Computed values

Q: What does PBEsol ΔSCF on r²SCAN+rVV10 geometries give for a C atom (bonded to 3 H and Pt; one of 2 alike) of intact adsorbed Pt(MeCp)Me3 on bare C54-TiSi2(001) (coverage 0.64 per nm²) (remark: its lab check passed, but had no case like this; the thin slab distorts; the surface is metastable, as it has a lower form; partly dissociated, with a bond stretched by over 18%; at best metastable, as a reacted form is lower)?
A: The EB(C 1s) (EF = 0, calibrated to one experimental line) is 283.36 eV.